Calculated properties

| crystal | space group | case | theory | remark | result |
|---|---|---|---|---|---|
| elementary step CH3NCH(ad) → CH3N(ad) + CH(ad) on TiSi(210) terminated by Si atoms (axis order b < c < a) | - | - | RPBE//rev-vdW-DF2 | - | activation energy (Ea) relative to the adsorbed reactant state 0.94 eV |
| single Li atom on freestanding InSe monolayer with one Se vacancy in the top Se layer | - | - | rev-vdW-DF2 on r2SCAN+rVV10 geometries | the same calculation in r2SCAN+rVV10 missed its lab check | binding energy at the most stable site, relative to the free atom (positive = bound) 2.33 eV; saddle-point energy for permeation relative to the free atom -1.15 eV; energy at the most stable site relative to an adatom on the pristine sheet -0.54 eV; energy at the top of the pass-through path measured from the adatom state on the pristine monolayer 0.64 eV |
| amorphous In-Ga-Zn oxide (In:Ga:Zn = 3:1:2) | - | O atom (bonded to 3 In; 3.97 Å from the defect) at interstitial H (charge -1; as H on metal; nearest metals In at 1.8 Å, In at 2.0 Å, In at 2.8 Å, In at 3.0 Å and In at 3.4 Å) | r2SCAN meta-GGA | such values missed their lab check; a learned potential made the glass; usually not the lowest form at this charge; includes a lasting rearrangement of the glass | C_Q(¹⁷O) 5.76 MHz; asymmetry parameter of the nuclear quadrupole interaction 0.34 |
| rutile (titanium dioxide) | - | substitutional Fe on the Ti site, charge +1, spin 3/2, about C2v symmetry, nucleus: Fe with 6 O at 1.77 to 2.04 Å, part of the defect and with the most spin | HSE06 hybrid DFT | transition-metal guests' couplings missed their lab check; this charge is never the stable one; the ground state is unsure; the orbital term is left out, and may be large | ⁵⁷Fe isotropic HFC constant -14.6 MHz; ⁵⁷Fe dipolar hyperfine parameter A_dip (A∥ = A_iso + 2A_dip) -0.61 MHz |
| amorphous In-Zn oxide (In:Zn = 1:1) | - | In atom (neighbours O at 2.11, 2.12, 2.15, 2.19, 2.24 and 2.36 Å; nearest metal In at 3.12 Å; 2.94 Å from the defect) at interstitial H (charge +1; as a hydroxyl; nearest metals Zn at 2.5 Å, Zn at 2.5 Å, In at 2.8 Å, In at 2.9 Å and In at 3.1 Å) | r2SCAN meta-GGA | such values missed their lab check, which had only other elements; a learned potential made the glass | ¹¹⁵In quadrupole coupling C_Q (eQV_zz/h) 66 MHz; asymmetry parameter of the nuclear quadrupole interaction 0.47 |
| anation of aqueous [GeF4(H2O)2] by F⁻ to give [GeF5(H2O)]⁻ and H2O | - | - | DLPNO-CCSD(T)/CBS//B3LYP-D4 plus ωB97M-V/SMD solvation with no outer waters | the same calculation in ωB97M-V/SMD missed its lab check; the method's mean absolute error on like measurements is 9.5 log units | log10 K_assoc at T = 25 °C 22.1 |
| reaction Ni(tmeda)Cl2* → Ni(tmeda)Cl* + Cl* on Ni/Si-terminated NiSi(111) | - | tmeda: tetramethylethylenediamine | harmonic transition-state theory on rev-vdW-DF2 | this method missed its lab check on barriers; it probably has a faster way to split; further bonds break past the saddle | log10 k_fwd (s⁻¹) at 200 °C 11.4; log10 k_fwd (s⁻¹) at 300 °C 11.6; log10 k_fwd (s⁻¹) at 400 °C 11.8; log10 of the reverse rate coefficient in s⁻¹ per surface site at 300 °C, for unit coverages of the reacting species -5.8; log10 of the reactive sticking probability at 300 °C 0.0 |
| [Ge(C3H3O4)(OH)3(H2O)](aq) | - | trigonal bipyramidal, singlet, ligand bound by 1 carboxyl O, protonated at carboxyl O; ligand, in any protonation state: malonate | ωB97M-V/SMD//B3LYP-D4 with 12 explicit outer waters | - | sum of IAO charges on the outer-shell water molecules 0.07 e |
| a free-standing (-101) film of 4 cation layers cut from monoclinic (P21/c) ZrO2 | - | bare | one-shot HSE06 on r2SCAN+rVV10 orbitals and geometries | not checked against measurements; the film left that phase as it relaxed, and what it became depends on the search | surface excess energy per unit area relative to the parent crystal, averaged over both sides 1.275 J m⁻²; total energy relative to the bulk m-phase (P21/c) 703.7 meV per cation |
| gaseous GaH(NH3) | - | name: amminehydridogallium | binary-encounter-Bethe (BEB) theory on Hartree-Fock orbitals with an ωB97M-V threshold | not checked against measurements | total EI cross section (50 eV) 7.33 Å²; total EI cross section (70 eV) 7.44 Å²; total EI cross section (100 eV) 7.05 Å²; total EI cross section (200 eV) 5.54 Å²; total EI cross section (500 eV) 3.37 Å²; total EI cross section (1000 eV) 2.12 Å² |
| 3C-SiC | F-43m | Al on C's site, charge +1, 2 unpaired electrons, no free-carrier scattering | HSE06 (partly with r2SCAN force constants) + T-matrix and Boltzmann transport | the same calculation in r2SCAN missed its lab check on dopants that give free carriers; the defect's scattering is probably a little low; leaves out scattering by the defect's spin or reorientation; may not be converged in the phonon mesh; rough, as it's largely extrapolated to long waves; rough, as its electronic state depends on the k-points | κ_lat(300 K) at a defect concentration of 1×10²¹ cm⁻³ 74.2 W m-1 K-1 |
| hydrogen interstitial defect in amorphous In-Ga-Zn oxide of metal composition In:Ga:Zn = 3:2:1 | - | 174-atom sample no. 5 | HSE06 hybrid DFT | a learned potential made the glass; the activation energy is too high, to judge by measurements | long-range migration barrier from the lowest-energy site, charge state +1 1.02 eV |
| parallel bilayer of ZrS2 on H-MoTe2 in AbA AbC stacking | - | sites lettered from the bottom, anions in capitals, strained to a common lattice | rev-vdW-DF2 | not checked against measurements; rough, as the gap is nearly or fully closed | electrostatic potential jump from the vacuum below to the vacuum above -480.4 mV |
| aqueous conversion of [MnCl(OH)(H2O)4] (octahedral, sextet) to [MnCl(OH)(H2O)3] (trigonal bipyramidal, sextet) | - | balanced by liquid water | r2SCAN-D4/SMD//B3LYP-D4 with no outer waters | not checked against measurements; a structure keeps a stray imaginary mode | Gibbs energy change under standard-state conditions at 25 °C -13.4 kJ/mol |
| amorphous InGaZnO4 | - | reaction Zn-O + H2O → Zn-OH + H-O of one molecule with one Zn-O bond, at one 1.97 Å bond picked for a low transition state, with the attacked Zn bonded to 4 O, and the leaving O to 2 Zn and 2 In at angles of 84°, 113° and 166° to the bond | transition-state theory on r2SCAN+rVV10 | not checked against measurements; a learned potential made the glass; other bonds change too; may be several orders of magnitude too high; the search is unsure in glasses with a metal; the attacked bond doesn't fully break; no tunnelling or back reaction | log10 of the reaction rate per bond in s⁻¹ at 25 °C, in equilibrium with the gas at 1 bar 6.8 |
| the gas-phase dissociation TaO(OMe)3 → TaO(OMe)2 + OCH3 | - | - | B2GP-PLYP-D3(BJ)//ωB97X-D3(BJ) | not checked against measurements | BDE at 0 K 5.05 eV |